* Sr2AuZn4Sn3 (space group C222), substitutional Co on the Zn site (Co_{Zn}) (site 2 of 3), substitution level 1/12: DFT-PBEsol substitution energy 0.56 eV
* Al3PAsSb (space group C2221), substitutional Mg on the Al site (Mg_{Al}) (next to 2 P and 2 Sb), substitution level 1/12: r²SCAN+rVV10 (remark: doubtful: it includes the strain energy of another functional's geometry) substitution energy 0.80 eV
* FrPbSb (space group C2/m), substitutional Te on the Sb site (Te_{Sb}), substitution level 1/12: DFT-r2SCAN substitution energy -0.63 eV
* In2Al5As5Sb2 (space group Cm), substitutional Ga on the In site (Ga_{In}) (site 2 of 2), substitution level 1/6: DFT-PBEsol substitution energy -0.22 eV
* TiMnCu4In2 (space group P4/mmm), Mo substituting for Ti, 1 in 4: DFT-PBEsol substitution energy 1.73 eV
* monoclinic InVO4 (space group C2/m), Tl substituting for In (site 1 of 2), 1 in 4: r²SCAN+rVV10 substitution energy 2.90 eV
* Cu3AlTe4 (space group P-43m), substitutional Co on the Al site (Co_{Al}), substitution level 1/4: DFT-HSE06 (remark: doubtful) substitution energy 1.71 eV
* In2GaAl3Sb6 (space group Pm), substitutional Si on the Sb site (Si_{Sb}) (site 4 of 6), substitution level 1/24: r²SCAN+rVV10 (remark: doubtful) substitution energy 1.08 eV
* La4GaSn3 (space group Pmm2), substitutional Pb on the Sn site (Pb_{Sn}) (site 2 of 3), substitution level 1/12: r²SCAN+SOC (remark: doubtful: it includes the strain energy of another functional's geometry) substitution energy 0.25 eV
* HfMoSb4 (space group Cm), substitutional As on the Sb site (As_{Sb}) (next to 3 Hf and 2 Mo), substitution level 1/32: DFT-PBEsol substitution energy -0.20 eV
* Al2AsSb (space group Pm), substitutional In on the Al site (In_{Al}) (site 1 of 6), substitution level 1/12: r²SCAN+D4 (remark: doubtful: it includes the strain energy of another functional's geometry) substitution energy 0.40 eV
* Ti11Sb5 (space group C2), substitutional Bi on the Sb site (Bi_{Sb}) (site 1 of 2), substitution level 1/10: DFT-r2SCAN substitution energy 1.22 eV
* InGa2AlAs4 (space group Pm), substitutional Hg on the Ga site (Hg_{Ga}) (site 2 of 2), substitution level 1/8: PET-MAD-S 1.6 (machine-learned potential) substitution energy 1.38 eV
* pyrochlore Gd2Ti2O7, substitutional Hf on the Gd site (Hf_{Gd}), substitution level 1/8: vdW-DF2 (remark: doubtful: it includes the strain energy of another functional's geometry) substitution energy 0.95 eV
* perovskite YGaO3, substitutional Ge on the O site (Ge_{O}) (4-fold site), substitution level 1/24: DFT-HSE06 substitution energy 9.87 eV
* Ti2TaB6 (space group P6/mmm), substitutional Ga on the B site (Ga_{B}), substitution level 1/18: DFT (LDA) (remark: doubtful: it includes the strain energy of another functional's geometry) substitution energy 4.10 eV
* delafossite AgInO2, substitutional Y on the In site (Y_{In}), substitution level 1/7: TM (remark: doubtful: it includes the strain energy of another functional's geometry) substitution energy -4.42 eV
* fcc PuH2, substitutional W on the Pu site (W_{Pu}), substitution level 1/8: DFT-PBEsol (remark: not the ground state) substitution energy 2.07 eV
* AlB2-type TiB2 (space group P6/mmm), Bi substituting for Ti, 1 in 8: vdW-DF-cx (remark: doubtful: it includes the strain energy of another functional's geometry) substitution energy 9.87 eV
* fergusonite YNbO4, substitutional Pb on the Y site (Pb_{Y}), substitution level 1/4: DFT-PBEsol substitution energy 7.91 eV
* ZrMoN2 (space group Pnma), O substituting for N (next to 3 Mo and 3 Zr), 1 in 16: DFT-HSE06 substitution energy -1.22 eV
* baddeleyite-type TaNO, substitutional Y on the Ta site (Y_{Ta}), substitution level 1/8: MS1 (remark: doubtful: it includes the strain energy of another functional's geometry) substitution energy 1.46 eV
* Ba2CuO3 (space group Immm), substitutional Al on the Cu site (Al_{Cu}), substitution level 1/5: DFT-HSE06 substitution energy -4.66 eV
* Rh4Cu5 (space group I4/mmm), substitutional Ni on the Cu site (Ni_{Cu}) (next to 4 Cu and 8 Rh), substitution level 1/15: DFT-HSE06 substitution energy 0.21 eV